DFT results

According to ωB97M-V/SMD//B3LYP-D4, F⁻-mediated splitting of Ge(SiH3)2F-SiH3 (SiGe model cluster) at its Ge–Si bond under aqueous conditions (direct mechanism with no adduct intermediate, 3 additional explicit waters, etchant concentration 1 mol/L) (remark: this method missed its lab check; the change with temperature is unreliable; ωB97M-V's barriers for Ge and SiGe are far above those from measured etch rates) has a Gibbs energy of activation at 80 °C taken as the largest increase from the reactants or any preceding minimum of 157.0 kJ/mol and a log₁₀(k_TST/s⁻¹) per bond (80 °C, [etchant] = 1 M) of -10.4.
According to r²SCAN on r²SCAN+rVV10 geometries, a C atom (in a molecule with no bond to the surface; bonded to 3 H and C) of intact adsorbed EtSH on non-crystalline SiO2 carrying 4.1 OH per nm² of surface (coverage = 0.69/nm2) (remark: one small patch, and a learned potential made the glass; the surface is metastable, as it has a lower form) has a ground-state partial charge on C from Bader analysis of 0.06 e, a final-state Bader charge of C, including the core-hole charge of -1.09 e and a change in adsorbate Bader electron population from the ground state to the core-hole state (overestimates electron transfer) of 0.07.
At the transition-state theory on r²SCAN+rVV10 level, the reaction Hf-O + CH3OH → Hf-OCH3 + H-O of one molecule with one Hf-O bond in amorphous HfO2 (at one 2.17 Å bond picked as typical, with the attacked Hf bonded to 7 O, and the leaving O to 4 Hf at angles of 101°, 106° and 130° to the bond) (remark: not checked against measurements; a learned potential made the glass; other bonds change too; the search is unsure in glasses with a metal; the attacked bond doesn't fully break; a higher saddle may lie on the way; no tunnelling or back reaction) shows a log10 of the reaction rate constant k in s⁻¹ at 400 °C, starting from the molecular precursor state beside the bond of 6.1, a log10(r/s⁻¹) for the per-bond rate r at 400 °C and an equilibrium gas pressure of 1 bar of -22.6, a log10 of the reaction rate constant k in s⁻¹ at 900 °C, starting from the molecular precursor state beside the bond of 9.3 and a log10(r/s⁻¹) for the per-bond rate r at 900 °C and an equilibrium gas pressure of 1 bar of -11.8.
According to harmonic transition-state theory on RPBE//rev-vdW-DF2, H loss from adsorbed N2H4 to give NH2NH* and H* on Mo(110) after preadsorption of 2.3 C5H5 per nm² (1.75 nm² surface supercell) (remark: the barrier may be too high, as the path starts above the reactants' lowest state; any barrier to entering the layer is left out) has a log10(sr) at 300 °C, with sr the reactive sticking coefficient without blocking by the layer of -8.6.
According to r²SCAN, an In atom (bonded to 5 O; 3.24 Å from the defect) at an O vacancy holding one H (charge -1; as H on metal; the missing O was bonded to 2 In and 2 Zn; nearest metals Zn at 1.9 Å, In at 1.9 Å, Zn at 2.3 Å, In at 2.6 Å and Zn at 3.7 Å) in amorphous phase of In-Ga-Zn-O with 2:1:3 cation stoichiometry (remark: not checked against measurements; a learned potential made the glass; it may ionize in a larger cell; metals trap two of the electrons, and in HSE06 such forms are almost never as stable as charge +1; without the cell's charged background, about 0.2 eV higher per unit of positive charge; with the core hole its sign may differ) has an In 1s XPS binding energy shift (initial-state approximation) referenced to the mean of all In sites in the defect-free film of 0.26 eV and an initial-state In 1s core-level binding energy shift relative to the same atom in the defect-free structure of -0.05 eV.
According to r²SCAN, an extra Rh atom in organosilicate glass (SiCOH) with one methyl group to each Si (charge state +2, EF at midgap, averaged over the lowest-energy site of each cell) (remark: not checked against measurements; the glass is a bond-switching model) has a solution energy referenced to bulk Rh of 6.83 eV and a solution energy relative to an isolated Rh atom of 1.43 eV.
According to PBEsol (partly with r²SCAN force constants) + T-matrix and Boltzmann transport, Re on Ge's site in zinc-blende GeSi (space group F-43m) (ordered model, charge -1, no free-carrier scattering, 1e20 defects/cm³) (remark: the same calculation in r2SCAN missed its lab check on dopants that give free carriers; the real, disordered material conducts heat much less well) has a phononic thermal conductivity kph at 200 K of 59.7 W/(m·K), a phononic thermal conductivity kph at 400 K of 34.8 W/(m·K) and a phononic thermal conductivity kph at 600 K of 25.6 W/(m·K).
At the transition-state theory on rev-vdW-DF2//r²SCAN+rVV10 level, tetrakis(dimethylamido)hafnium adsorbed on a full inhibitor layer of 1,3-diisopropylimidazol-2-ylidene (bound by IiPr → C9H15N2* + ½ H2; 1.3 per nm²) on bare W(110) surface (1.48 nm² surface unit cell) (remark: not checked against measurements; the reference layer relaxed to a lower form; with estimated vibrations) shows an Arrhenius parameter Ea of molecular desorption at 250 °C of 0.81 eV, a log10(k_des/s⁻¹) for molecular desorption at 150 °C of 9.4, a log10(k_des/s⁻¹) for molecular desorption at 250 °C of 11.3 and a log10(k_des/s⁻¹) for molecular desorption at 350 °C of 12.5.
At the LAK on r²SCAN geometries level, an H atom (neighbours Zn at 1.68 Å (which has 3 O), Zn at 1.79 Å (4 O); nearest O at 2.58 and 2.59 Å) at interstitial H (charge 0; as H on metal; nearest metals Zn at 1.7 Å, Zn at 1.8 Å, Zn at 3.0 Å, In at 3.6 Å and In at 3.7 Å) in amorphous phase of In-Ga-Zn-O with 3:1:2 cation stoichiometry (remark: a learned potential made the glass; the structure isn't a minimum in HSE06; this form is never the stable one in HSE06) shows a s-projected atomic spin population (PAW sphere) of 0.082 electrons.
At the scalar-relativistic r²SCAN level, the Te–W pair (neutral atoms, isolated) (most stable electronic state found within the spin-unrestricted approach) shows an expectation value of S² at a separation of 0.9 Å of 0.00, an expectation value of S² at a separation of 1 Å of 0.00, an expectation value of S² at a separation of 1.1 Å of 0.00, an expectation value of S² at a separation of 1.2 Å of 0.00, an expectation value of S² at a separation of 1.3 Å of 0.00 and an expectation value of S² at a separation of 1.4 Å of 2.01.
At the RPBE on rescaled r²SCAN geometries level, an isolated 0.76 nm thick (110) slab of NiSi2 (space group Fm-3m) (4 monolayers, 300 K, transport along [001]) (remark: not checked against measurements) shows a ballistic Landauer conductance per width of 5.46 G₀/nm, an area-normalized ballistic conductance of 0.547 ×10¹⁵ S/m², a ballistic conductance per unit area normalised by its bulk value of 0.961 and a ratio of electrical conductivity to that of the bulk for a common constant relaxation time of 0.727.
According to B3LYP-D4/C-PCM, the first intermediate in the aqueous cleavage of the Mo-O bond of MoO2(OH)-OMoO2OH (a cluster model of MoO3) by two HF (3 further explicit waters, etchant at 1 mol/L, its parts already together, a path on which the metal first binds the new group; at this point: with the bond whole and a new group other than water on the metal) has an interatomic distance r(Mo-O) for the bond to the departing group of 1.918 angstrom, a new Mo–F bond length of 1.925 angstrom and an angle θ between the newly formed bond and the bond to the leaving group (LG) of 152 degrees.
According to r²SCAN + one-dimensional multiphonon theory with HSE06 coupling, the Ni interstitial (Ni_i) in 4H-SiC (M_tot = 2 μ_B at q = +2, M_tot = 1 μ_B at q = +1, metastable state at q = +1) (remark: such values missed their lab check badly, and real capture can be far faster) has a σp (direct multiphonon, 300 K, q = +1) of 9.5e-18 cm².
At the GGA-PBEsol level, Ti_3 cluster on the clean TiC(100) surface (most stable cluster geometry obtained, surface reaction not included) (remark: the same calculation in r2SCAN+rVV10 missed its lab check) shows an Eb = [n E_adatom/slab − E_cluster/slab − (n − 1) E_slab]/n of 0.51 eV, an E_detach (one atom to an isolated adatom) of 0.98 eV, a formation energy per atom with respect to bulk metal of 0.77 eV and a cluster binding energy per atom with respect to atoms in vacuum (> 0 if bound) of 5.06 eV.
According to ωB97M-V//r²SCAN+rVV10, the reaction Ga(C2H5)3(g) + H* → Ga(C2H5)2* + C2H6(g) (exchange with a surface group; the molecule's C atom bonds to the surface group's H atom, and the rest of the molecule stays on the surface) at a surface N atom on hydrogen-covered AlN(000-1) (H adatoms at 0.75 per surface atom, 1.00 nm² cell) (remark: not checked against measurements) has an activation energy with respect to the adsorbed reactant of 1.42 eV, an apparent barrier referenced to separated reactants of -0.49 eV and an energy barrier of the reverse surface reaction, from adsorbed products of 1.05 eV.
At the HSE06 on r²SCAN geometries level, an In atom (bonded to 6 O; 3.06 Å from the defect) at interstitial H (charge -1; as a hydroxyl; nearest metals Ga at 2.7 Å, In at 2.7 Å, In at 2.8 Å, In at 2.9 Å and In at 3.1 Å) in amorphous phase of In-Ga-Zn-O with 2:2:1 cation stoichiometry (remark: such values missed their lab check, which had only other elements; a learned potential made the glass; metals trap two of the electrons, and in HSE06 such forms are almost never as stable as charge +1) shows a C_Q(¹¹⁵In) of 224 MHz.
According to r²SCAN, wurtzite AlN with Ca on 8.33% of the cation sites and Sn on 8.33% of the cation sites (stress-free, one quasi-random Al40Ca4Sn4N48 cell, single domain) (remark: the same calculation in r2SCAN+rVV10 missed its lab check) has a piezo coefficient d33 of 6.5 pm/V, a piezo coefficient d31 of -2.8 pm/V, a piezo coefficient d15 of -3.7 pm/V and a d33,f of a substrate-clamped film along the c axis of 4.63 pm/V.
At the PBE0-D3(BJ) level, the gas-phase reaction SnHBr3 → SnHBr2 + Br shows a reactant Sn-Br distance to the leaving group of 2.454 angstrom, an overall Wiberg-Mayer bond order between the leaving ligand and the rest of the complex of 0.89, a reciprocal of the compliance constant of the bond that breaks of 199 N/m, a Bader charge of the leaving ligand in the reactant of -0.47 e and an electronic bond dissociation energy without fragment relaxation of 325 kJ/mol.
At the harmonic transition-state theory on rev-vdW-DF2 level, *CCC(CH3)CO → *CCC(CH2)CO + *H over Ru(10-15) (remark: this method missed its lab check on barriers) shows a log10 of the rate constant of the forward reaction in s⁻¹ at 200 °C of 5.1, a log10 of the rate constant of the forward reaction in s⁻¹ at 300 °C of 6.4, a log10 of the rate constant of the forward reaction in s⁻¹ at 400 °C of 7.3 and a 300 °C reverse rate constant per site at unit coverages, log10(k/s⁻¹) of 5.7.
According to B2GP-PLYP-D3(BJ)//ωB97X-D3(BJ), dissociative ionization of gas-phase WSF4 by electron impact to give WF4⁺ + S + 2e⁻ (remark: not checked against measurements) has a thermodynamic threshold (T = 0 K) of 14.09 eV.
At the LAK on r²SCAN geometries level, a Zn atom (bonded to 4 O at 1.91 to 2.09 Å) in amorphous phase of In-Ga-Zn-O with 1:1:2 cation stoichiometry (no defects, quench #4) (remark: such values missed their lab check; a learned potential made the glass) shows a ⁶⁷Zn quadrupolar coupling constant C_Q of 26.7 MHz.
At the r²SCAN level, In-site Pt (PtIn) in bixbyite In2O3 (S6 site of the In sublattice, net charge +1) shows an on-site force constant of Pt along the softest direction of 32.4 eV/Å², an on-site IFC of Pt (intermediate axis) of 42.6 eV/Å² and a largest eigenvalue of the on-site force-constant matrix of Pt of 42.6 eV/Å².
At the ωB97M-V//ωB97X-D3(BJ) level, the gas-phase dissociation CoF2(NH2)⁻ → CoF(NH2)⁻ + F (remark: not checked against measurements; a structure keeps a stray imaginary mode) shows a ΔE of dissociation at 0 K of 4.79 eV.
At the LAK level, AuCu3-type ScIn3 (space group Pm-3m) (r2SCAN structure) shows a ρ₀λ product (constant mean free path approximation) of 12.0 ×10⁻¹⁶ Ω m².
According to ωB97M-V without VV10//ωB97X-D3(BJ), gaseous SiCl(OH)2 (name: chlorodihydroxosilicon) has a dipole moment of 1.13 D.
At the a collision-limit estimate on CCSD(T)//PBE0-D3(BJ) with Lindemann falloff level, the gas-phase reaction TiF3 → TiF2 + F (remark: not checked against measurements) shows a lg(k_upper / s⁻¹) at 300 °C, 100 Pa of N2 of -42.4.
According to r²SCAN, the Sn–N complex (Sn_Si–N_i) in c-Si (charge state -1) (remark: such values missed their lab check; one k-point can split like atoms by about 0.3 eV; the frozen core may make Si's shifts 10 to 20% too large) has an initial-state shift in Si 2p core-electron binding energy (ΔCEBE) from its perfect-crystal value, for a single atom 4.1 Å from the defect center of -0.13 eV, an initial-state shift in Si 2p core-electron binding energy (ΔCEBE) from its perfect-crystal value, for a single atom 4.5 Å from the defect center of -0.26 eV, an initial-state Si 2p core-level shift (CLS) in binding energy vs. pristine bulk, mean over 2 atoms 4.8 Å from the defect centre of -0.39 eV, an initial-state shift in Si 2p core-electron binding energy (ΔCEBE) from its perfect-crystal value, for a single atom 5.1 Å from the defect center of -0.08 eV, an initial-state Si 2p core-level shift (CLS) in binding energy vs. pristine bulk, mean over 2 atoms 5.3 Å from the defect centre of -0.35 eV and an initial-state shift in Si 2p core-electron binding energy (ΔCEBE) from its perfect-crystal value, for a single atom 7.3 Å from the defect center of -0.39 eV.
At the rev-vdW-DF2//r²SCAN+rVV10 level, a rearranged form of amorphous Al2O3 with OH, after adsorbing 3.6 HF per nm² (1.11 nm² cell) (remark: a rebuilt layer, which a real surface needn't reach; one patch of a glass that a learned potential made) shows a ΔE_vac vs. the unmodified surface (referenced to the potential deep in the slab) of 0.18 eV.
According to RPBE//rev-vdW-DF2, the reaction Ti(C6H6)2(g) + Al(C2H5)3(g) → TiAl(s) + 3/2 C6H6(g) + 9/2 C2H4(g) (remark: this method missed its lab check, putting depositions too far uphill) has a reaction energy from total electronic energies of 1.21 eV, a free energy change of the reaction at 200 °C, 1 bar of each gas of -1.71 eV, a free energy change of the reaction at 300 °C, 1 bar of each gas of -2.27 eV and a free energy change of the reaction at 400 °C, 1 bar of each gas of -2.83 eV.
According to r²SCAN, a Zn atom (neighbours O at 1.87, 1.90, 1.96 and 2.32 Å; nearest metal Ga at 3.08 Å; 3.24 Å from the defect) at an O vacancy holding one H (charge 0; as H on metal; the missing O was bonded to 1 In, 1 Ga and 1 Zn; nearest metals Ga at 1.8 Å, Zn at 2.1 Å, In at 2.5 Å, Zn at 2.7 Å and Zn at 3.2 Å) in amorphous form of InGaZnO4 (remark: not checked against measurements; a learned potential made the glass; it may ionize in a larger cell; the isotropic part lacks core polarization; this form is never the stable one in HSE06) has an a_iso(⁶⁷Zn) of 27.9 MHz, a ⁶⁷Zn HFC tensor principal value of least magnitude of 26.6 MHz, a ⁶⁷Zn HFC tensor principal value of intermediate magnitude of 27.3 MHz and a principal value of A(⁶⁷Zn) with the largest magnitude of 29.8 MHz.
At the LDA level, the 4-formula-unit SrTiO3 perovskite supercell with 3 Ba substituted for Sr (lowest arrangement found, (001) film clamped to the lattice of LaNiO3, space group P4mm, pseudocubic axes a ≤ b) (remark: the same calculation in PBEsol on the r2SCAN+rVV10 structure missed its lab check; for one orientation of the dopants) shows an ion-clamped dielectric constant in the a direction of 6.09, an ε^∞_bb of 6.09 and a cc component of the high-frequency dielectric tensor ε∞ of 5.12.
At the rev-vdW-DF2 with HSE06 band edges level, Al-site Na (NaAl) in B3 AlSb (Δμi = 0 for all elements, relative to the elemental phases) (remark: not checked against measurements) shows a ΔHf (EF = E_VBM + Eg/2) of 1.51 eV and an equilibrium charge state for a mid-gap Fermi level of -1 e.